Calculated properties

| Compound | Space group | System | Method | Remark | Result |
|---|---|---|---|---|---|
| amorphous In-Ga-Zn oxide (In:Ga:Zn = 1:3:2) | - | O atom (bonded to 2 Ga and 1 Zn; 3.35 Å from the defect) at an O vacancy (charge +2; the missing O was bonded to 1 Ga and 2 Zn; nearest metals Zn at 2.4 Å, Zn at 2.6 Å, Ga at 2.8 Å, Ga at 3.4 Å and Ga at 3.4 Å) | r2SCAN | not checked against measurements; a learned potential made the glass; without the cell's charged background, about 0.2 eV higher per unit of positive charge; with the core hole its sign may differ | O 1s BE shift (initial state only) vs. mean O BE of the defect-free film 0.32 eV; initial-state O 1s core-level binding energy shift relative to the same atom in the defect-free structure -0.10 eV |
| (101) face of alpha-cristobalite SiO2 carrying 4.9 hydroxyls per square nanometre as single silanols | - | N atom (in C12H34HfN4; bonded to H, 2 C and Hf; donating an H bond to O; N-C 1.48 Å, N-Hf 2.30 Å) of reacted Hf(NEtMe)4 (turned into C12H34HfN4 (with H2 from the slab, on O)), coverage 0.61 per nm² | HSE06 ΔSCF on r2SCAN+rVV10 geometries | its lab check passed, but had no case like this; other products may be lower | N 1s core-level binding energy (CLBE, from the surface's pre-adsorption vacuum level, aligned to one measured peak) 405.18 eV |
| Al | Fm-3m | substitutional Cu-Cu pair on Al sites, 108-site supercell, 4.01 Å apart, on lattice sites 3.99 Å apart, sharing 4 host neighbours | r2SCAN | this method missed its lab check on indium's pairs in Cu and Ag; may not be converged with the k-mesh | binding energy of the complex (positive if association is favoured) 0.005 eV |
| H2O on clean GaSb(110) | - | coverage 0.63 per nm², intact | ωB97M-V//r2SCAN+rVV10 | the same calculation in r2SCAN+rVV10 missed its lab check | adsorption energy, negative when adsorption is favourable -0.82 eV |
| body-centered cubic Mo | - | vacancy-mediated Cr diffusion on the Mo sublattice, path: the lowest for long-range travel | RPBE | a rival form or path lies close; the same calculation in PBEsol missed its lab check | lowest principal value of the elastic dipole difference, saddle point minus orientation-averaged ground state (positive = expansive) -3.8 eV; middle eigenvalue of ΔP = P_saddle − ⟨P_ground state⟩, with ⟨ ⟩ the average over orientations (positive for lattice expansion) 2.4 eV; maximum eigenvalue of the elastic dipole difference P_saddle − ⟨P_gs⟩, with ⟨ ⟩ the average over orientations (positive = expansive) 2.7 eV |
| gaseous GaMe(PH3) | - | name: methyl(phosphine)gallium | binary-encounter-Bethe (BEB) theory on Hartree-Fock orbitals with an ωB97M-V threshold | not checked against measurements | total electron-impact ionization cross section at 50 eV 11.5 Å²; total electron-impact ionization cross section at 70 eV 11.7 Å²; total electron-impact ionization cross section at 100 eV 11.0 Å²; total electron-impact ionization cross section at 200 eV 8.41 Å²; total electron-impact ionization cross section at 500 eV 4.94 Å²; total electron-impact ionization cross section at 1000 eV 3.04 Å² |
| β-Ga2O3 (C2/m) with Hf on 2.5% of the Ga sites (9.5×10²⁰ cm⁻³) | - | periodic array of neutral dopants, site beside 6 O, at the undoped r2SCAN lattice, no spin-orbit coupling | HSE06 on r2SCAN geometries | not checked against measurements | Fermi level relative to the conduction band minimum in the rigid-band model of the undoped host with the same number of electrons 1.044 eV; Fermi-level DOS of the undoped crystal in the rigid-band approximation (RBA) at the same electron density n 1.7e+21 per eV per cm³ |
| rutile-phase TiO2 containing 4 In in place of Ti and 2 vacant O sites per 8 formula units | - | lowest arrangement found, stress-free, space group Imma | r2SCAN+rVV10 | not checked against measurements; the rutile cell is probably only metastable | average bond length at the In sites 2.135 Å; d_min of In bonds 2.098 Å; effective number of nearest neighbors around In 5.5; Δr_max(In) from the ideal site 0.27 Å; average bond length at the Ti sites 1.879 Å; d_min of Ti bonds 1.768 Å |
| bond scission of adsorbed CH3NC(CH3)NCH2 that gives CH3NC(CH3)NCH* and H* on ruthenium (0001) | - | - | rev-vdW-DF2 | - | C–H distance in the transition state, breaking bond 1.53 Å; transition-state imaginary-mode wavenumber with immobile slab atoms, sign dropped 807 cm-1; net QTAIM charge on the adsorbate in the transition state -0.55 e; ZPE correction to E_a,fwd -0.14 eV |
| gaseous IrO3 | - | name: iridium trioxide | B2GP-PLYP-D3(BJ)//ωB97X-D3(BJ) | not checked against measurements; the double hybrid and the other functionals disagree | E(neutral) − E(anion) at the anion's equilibrium geometry 4.20 eV |
| β-Si3N4 | P63/m | Ta on Si's site, charge +1, no free-carrier scattering, 1e20 defects/cm³ | r2SCAN + T-matrix and Boltzmann transport | this method missed its lab check on dopants that give free carriers; this method makes the pure crystal's conductivity far too high | average inverse relaxation time for phonon-defect scattering at 2 THz (mass term only) 6.2 ns⁻¹; average inverse relaxation time for phonon-defect scattering at 3 THz (mass term only) 83 ns⁻¹; average inverse relaxation time for phonon-defect scattering at 4 THz (mass term only) 360 ns⁻¹; average inverse relaxation time for phonon-defect scattering at 6 THz (mass term only) 150 ns⁻¹; average inverse relaxation time for phonon-defect scattering at 8 THz (mass term only) 84 ns⁻¹; average inverse relaxation time for phonon-defect scattering at 12 THz (mass term only) 71 ns⁻¹ |
| single gas-phase pair of neutral S and Cu atoms | - | lowest electronic state found, classical scattering by the repulsive part of the potential, by centre-of-mass energy | scalar-relativistic MP2 | not checked against measurements | diffusion cross section at 100 eV 2.92 Å²; diffusion cross section at 300 eV 1.77 Å²; diffusion cross section at 1000 eV 0.940 Å² |
| amorphous HfO2 with 6.7 OH/nm² | - | H2O adsorbed on a full inhibitor layer of (diethylamino)trimethylsilane (bound by SiMe3(NEt2) + H* → SiC3H9* + C4H11N; 2.5 per nm²), 1.19 nm² cell | transition-state theory on ωB97M-V//r2SCAN+rVV10 | r2SCAN+rVV10 missed its lab check on layers' densities and losses; one patch of a glass that a learned potential made | Arrhenius desorption activation energy of the intact molecule at 250 °C 0.65 eV; common logarithm of k_des in s⁻¹ for the molecularly adsorbed species leaving intact at 150 °C 8.1; common logarithm of k_des in s⁻¹ for the molecularly adsorbed species leaving intact at 250 °C 9.6; common logarithm of k_des in s⁻¹ for the molecularly adsorbed species leaving intact at 350 °C 10.6; common logarithm of k_des in s⁻¹ for the molecularly adsorbed species leaving intact at 450 °C 11.3 |
| monoclinic ZrO2 | - | Ge on the Zr site (Ge_Zr), charge -1, spin 1/2, about C1 symmetry, nucleus: Ge with 3 O at 1.84 to 1.87 Å, part of the defect and with the most spin | HSE06 | this charge is never the stable one; the isotropic part lacks core polarization | isotropic component of the germanium-73 hyperfine tensor -1073 MHz; ⁷³Ge axial hyperfine parameter b (defined by A∥ = a + 2b) -15.7 MHz |
| gaseous Mo(C4H6)(CO) | - | name: (butadiene)(carbonyl)molybdenum | PBE0-D3(BJ)//ωB97X-D3(BJ) | - | singlet–triplet electronic energy gap (E_T − E_S) 0.22 eV |
| amorphous Si2N2O with 1.7 NH2, 3.4 OH and 3.4 NH per nm² | - | reaction O-H* + SiH3Me → O-SiH2Me* + H2 (SiH3Me = methylsilane), 1.18 nm² cell | r2SCAN+rVV10 | this method missed its lab check on barriers; its edge-sharing tetrahedra may be unusually reactive; one patch of a glass that a learned potential made; the slab has a lower form | activation barrier from the adsorbed state 1.37 eV; saddle-point energy relative to the isolated reactants 0.97 eV |